Compound  Space group  Case  Theory  Result
(032) Cu1 F6 Sn1 surface  No. 2  terminated by 3 F, with CuSn beneath  r2SCAN  E − E_VBM of occupied surface states 0.13 eV; unoccupied surface-state position below the conduction band edge 0.30 eV; half the trace of the surface stress tensor (tensile positive) -0.1 N/m
(001) Au2 P4 Sr1 surface  No. 70  terminated by half a plane of Sr, with AuP2 beneath  r2SCAN  E − E_VBM of occupied surface states 0.11 eV; half the trace of the surface stress tensor (tensile positive) -1.0 N/m
(10-14) B2 In1 O6 Sc1 surface  No. 148  terminated by 2 O, with ScInB2O2 beneath  r2SCAN  E − E_VBM of occupied surface states 0.53 eV; unoccupied surface-state position below the conduction band edge 0.41 eV; half the trace of the surface stress tensor (tensile positive) 1.6 N/m
(100) quadruple perovskite LaCu3Fe4O12 surface  -  terminated by half a plane of Fe, with 2 O beneath  r2SCAN+U  E − E_VBM of occupied surface states 0.26 eV; unoccupied surface-state position below the conduction band edge 0.42 eV; half the trace of the surface stress tensor (tensile positive) 0.0 N/m
(120) La1 O3 Y1 surface  No. 74  O-terminated, with LaYO beneath  r2SCAN  E − E_VBM of occupied surface states 0.29 eV; unoccupied surface-state position below the conduction band edge 0.66 eV; half the trace of the surface stress tensor (tensile positive) -0.5 N/m
NaCaAlF6  P321  (10-10) surface, ending in F over F, F and Ca  r2SCAN  E − E_VBM of occupied surface states 1.43 eV; half the trace of the surface stress tensor (tensile positive) -0.1 N/m
(110) rock-salt RbF surface  No. 225  terminated by half a plane of RbF, with RbF beneath  r2SCAN  E − E_VBM of occupied surface states 0.31 eV; half the trace of the surface stress tensor (tensile positive) 0.2 N/m
(010) Al1 O4 W1 surface  No. 65  O-terminated, with AlWO2 beneath  r2SCAN+U  E − E_VBM of occupied surface states 0.99 eV; half the trace of the surface stress tensor (tensile positive) 0.4 N/m
(010) Au1 Rb1 Se3 U1 surface  No. 63  terminated by half a plane of Rb, with 2 Se beneath  r2SCAN+rVV10  E − E_VBM of occupied surface states 0.12 eV; half the trace of the surface stress tensor (tensile positive) -0.1 N/m
(01-1) O7 Pb4 Rb2 surface  No. 2  terminated by 2 Rb, with O beneath  r2SCAN  E − E_VBM of occupied surface states 0.27 eV; half the trace of the surface stress tensor (tensile positive) 0.3 N/m
Sr6YGa(BO3)6  R-3  (11-20) surface, ending in SrO over Sr  r2SCAN  E − E_VBM of occupied surface states 0.42 eV; half the trace of the surface stress tensor (tensile positive) 0.5 N/m
(100) O7 Sr2 Ta2 surface  No. 63  O7 Sr2 Ta2-terminated, with O7 Sr2 Ta2 beneath  r2SCAN  E − E_VBM of occupied surface states 0.76 eV; unoccupied surface-state position below the conduction band edge 0.79 eV; half the trace of the surface stress tensor (tensile positive) 1.5 N/m
(010) C2H6K3O8P surface  No. 2  terminated by half a plane of K, with H beneath  r2SCAN+rVV10  E − E_VBM of occupied surface states 0.15 eV; half the trace of the surface stress tensor (tensile positive) 0.0 N/m
Sr3ScCrO6  R-3c  (11-20) surface, ending in 2 Sr over 2 O  r2SCAN+U  E − E_VBM of occupied surface states 0.13 eV; half the trace of the surface stress tensor (tensile positive) 1.1 N/m
(10-10) gamma-In2Se3 surface  -  Se-terminated, with In2Se3 beneath  r2SCAN+rVV10  E − E_VBM of occupied surface states 0.21 eV; half the trace of the surface stress tensor (tensile positive) 0.5 N/m
(1-11) F4 Mn1 Sn1 surface  No. 2  F-terminated, with F and F beneath  r2SCAN+U  E − E_VBM of occupied surface states 0.17 eV; half the trace of the surface stress tensor (tensile positive) 0.1 N/m